a-InGaZnO (In:Ga:Zn = 1:3:6), O atom (bonded to 4 Zn at 1.87 to 2.10 Å), pristine, quenched model 8
functional: DFT-r2SCAN
remark: such values missed their lab check; a learned potential made the glass; the sign means little, as η is near 1
electric quadrupole coupling constant C_Q of the O-17 nucleus: -2.39 MHz
asymmetry η<sub>Q</sub> of the quadrupole coupling tensor: 0.92

Re adatom on free-standing monolayer 2H-WS<sub>2</sub>
functional: r²SCAN+rVV10
remark: the same atoms are lower as another defect; such values missed their lab check
(+/0) donor level above the valence band: 0.71 eV
donor ionization energy (+/0): 1.26 eV
(+1/0) charge transition level relative to the vacuum level: -5.24 eV
acceptor ionization energy (0/-): 1.65 eV
(0/-) acceptor level below the conduction band: 0.33 eV
(0/-1) charge transition level relative to the vacuum level: -4.30 eV

methyl-terminated OSG (SiCOH) with Me/Si ≈ 0.33 (Si<sub>30</sub>C<sub>10</sub>O<sub>55</sub>H<sub>30</sub> cell), reaction Si-O + CH3OH → Si-OCH3 + H-O of one molecule with one Si-O bond, minimum encountered when sampling such bonds
functional: PBE0-D3(BJ) on r²SCAN+rVV10 geometries
remark: barely checked against measurements; the glass is a bond-switching model; probably about 0.2 eV too low, to judge by coupled cluster on molecules
energy of the activated complex relative to the free gas and the bare glass: 0.33 eV

clean ZnS(110) in the B3 (zinc-blende) structure, etch step *Zn + *SH + HBr(g) → *Zn-Br + H2S(g) (HBr turning SH into H2S; once the site has reacted with 1 HBr), 1.22 nm² surface cell
functional: rev-vdW-DF2//r²SCAN+rVV10
remark: not checked against measurements; a higher saddle may lie on the way; a lower path may exist; the barrier may be largely the molecule's release from another site; the saddle may be that of another motion
forward activation barrier starting from the adsorbed reactant: 0.86 eV
transition state energy with respect to the separated reactants: 0.29 eV
reverse reaction barrier with the products still adsorbed: 1.42 eV
overall activation energy with desorption included, taken as the largest climb from any state to a later one: 0.91 eV

wurtzite AlN in P63mc, Si on Al's site next to a vacancy of Al, charge -1, spin 1/2, about C1 symmetry, nucleus: Si with 4 N at 1.68 to 1.81 Å, part of the defect, 5.02 Å from the atom with the most spin
functional: DFT-HSE06
spin density integrated over the atom's Voronoi cell: 0.000 electrons

isolated Ti adatom on Au(111) under 3% biaxial compressive strain
functional: r²SCAN+rVV10
remark: not checked against measurements; the adatom is metastable, as it's lower once it enters or rearranges the surface; a lower route may have been missed
barrier for replacement of a surface-layer atom by the adatom (exchange process): 0.471 eV

amorphous In-Ga oxide (In:Ga = 1:5), In atom (bonded to 5 O; 3.95 Å from the defect) at interstitial H (charge +1; as a hydroxyl; nearest metals Ga at 2.3 Å, Ga at 2.5 Å, In at 2.5 Å, Ga at 2.6 Å and Ga at 3.0 Å)
functional: HSE06 on r²SCAN geometries
remark: such values missed their lab check, which had only other elements; a learned potential made the glass
indium-115 quadrupolar coupling C_Q: 307 MHz

gas-phase reaction MoH2Cp2 + Si(OH)(NH2)3 → MoH2(OSi(NH2)3)Cp + CpH, second reactant: a molecular model of a silanol on nitride; surface modeled: silicon nitride
functional: ωB97M-V//ωB97X-D3(BJ)
remark: another of the model's groups binds in the highest saddle, which may lie too low
κ<sub>Eckart</sub> (highest TS, 100 °C): 3.1

a-InGaZnO (In:Ga:Zn = 2:1:3), O atom (bonded to 2 In and 1 Ga; 3.54 Å from the defect) at interstitial H (charge +1; as a hydroxyl; nearest metals Zn at 2.4 Å, In at 2.5 Å, Zn at 2.7 Å, In at 2.7 Å and Ga at 3.0 Å)
functional: HSE06 on r²SCAN geometries
remark: such values missed their lab check; a learned potential made the glass; includes a lasting rearrangement of the glass
electric quadrupole coupling constant C_Q of the O-17 nucleus: 5.56 MHz

Rh in Fm-3m, randomly placed Ta atoms on Rh sites, defect-to-lattice-site ratio 5.8:100
functional: DFT-PBEsol
minimum Ta–Ta nearest-neighbor distance: 2.92 Å
minimum Ta–Rh nearest-neighbor distance: 2.55 Å
minimum Rh–Rh nearest-neighbor distance: 2.61 Å

Ge DB backed by three Ge atoms near the Ge(001)/GeO<sub>2</sub> interface, 1.5 Å into the Ge from interface 2, total charge -1, reaction: Ge-H + H in a bond of the channel → bare Ge + H2
functional: DFT-r2SCAN
remark: one path at one site in one model; the bonds that change differ from those named; may include a change elsewhere in the stack; an end point may not be fully relaxed; the products have a lower arrangement; only H's modes are counted; not checked against measurements
zero-point energy correction to the forward activation energy, with hydrogen: -0.110 eV
change in forward barrier height due to zero-point energy, deuterated: -0.078 eV
zero-point energy correction to the reverse barrier for hydrogen: -0.093 eV
change in reverse barrier height due to zero-point energy, D case: -0.066 eV
change in reaction energy due to zero-point energy, for hydrogen: -0.017 eV
ZPE correction to ΔE<sub>rxn</sub> with D in place of H: -0.012 eV

diamond cubic Si in Fd-3m, Zn substitutional adjacent to an O interstitial, μ<sub>tot</sub>(q = 0) = 0 μB, μ<sub>tot</sub>(q = -1) = 1 μB, q = 0 in a metastable atomic configuration
functional: DD-r²SCAN + one-dimensional multiphonon theory with HSE06 coupling
remark: from an extrapolated curve; such values missed their lab check badly, and real capture can be far faster
electron capture cross section by direct multiphonon emission at room temperature for the defect in charge state 0: 7.1e-15 cm²